compound	space group	system	theory	mean atomic volume [Å^3/atom]
HgGeS	P3m1, trigonal	(0001) plane strained biaxially by -1.2%	optB86b-vdW	25.2
Hf2SnSSe5	P3m1	+1.6% uniaxial strain along [11-20]	r²SCAN+D3(BJ)	25.4